First-principles data

GGA-PBEsol gives MgCd3TeS2Se (No. 6) (remark: doubtful) a mean high-frequency relative permittivity of 6.534 and a direction-averaged n(0) of 2.556.
GAM predicts that CsSrCO3F (No. 187) (-0.75% (11-20) biaxial strain) has a mean high-frequency relative permittivity of 2.514 and a direction-averaged n(0) of 1.585.
r²SCAN gives Te3SeO12 (No. 3) a mean high-frequency relative permittivity of 3.997 and a direction-averaged n(0) of 1.999.
r²SCAN predicts that NaPt2Se3 (No. 166) (remark: doubtful) has a mean high-frequency relative permittivity of 10.33 and a direction-averaged n(0) of 3.215.
r²SCAN gives Rb2ZrCl2Br4 (C2/m) (+2% uniaxial strain along [010]) a mean high-frequency relative permittivity of 3.124 and a direction-averaged n(0) of 1.768.
r²SCAN gives Ca4BiS2I (No. 139) a mean high-frequency relative permittivity of 6.131 and a direction-averaged n(0) of 2.476.
r2SCAN+D4 predicts that wurtzite-derived Zn2PN3 has a mean high-frequency relative permittivity of 5.001 and a direction-averaged n(0) of 2.236.
N12 predicts that Sn3GeO8 (No. 115) (-1% (110) biaxial strain) has a mean high-frequency relative permittivity of 3.946 and a direction-averaged n(0) of 1.986.
r2SCAN+D4 predicts that MgCd2O3 (No. 9) (remark: doubtful) has a mean high-frequency relative permittivity of 4.457 and a direction-averaged n(0) of 2.111.
r²SCAN predicts that Ba2BO3Br (No. 150) has a mean high-frequency relative permittivity of 2.781, a direction-averaged n(0) of 1.668 and a n_e − n_o of -0.026.
N12 predicts that Y2C3N6 (No. 12) (+1.2% (001) biaxial strain) has a mean high-frequency relative permittivity of 4.343 and a direction-averaged n(0) of 2.084.
r²SCAN predicts that Hf3N4 (C2/m) (-2.25% biaxial strain in the (001) plane, other dimensions held) (remark: doubtful) has a mean high-frequency relative permittivity of 8.828 and a direction-averaged n(0) of 2.971.
GGA-PBEsol predicts that Cs2MgI4 (No. 139) has a mean high-frequency relative permittivity of 3.521, a direction-averaged n(0) of 1.877 and a n_e − n_o of -0.037.
AM05 predicts that Sr4PBiO (I4mm) (remark: doubtful) has a mean high-frequency relative permittivity of 9.330 and a direction-averaged n(0) of 3.055.
r2SCAN+D4 gives FrCs2I3F6 (No. 12) a mean high-frequency relative permittivity of 2.700 and a direction-averaged n(0) of 1.643.
PBEsol+D3(BJ) predicts that CsPbBiCl6 (No. 149) has a mean high-frequency relative permittivity of 3.058, a direction-averaged n(0) of 1.749 and a n_e − n_o of -0.187.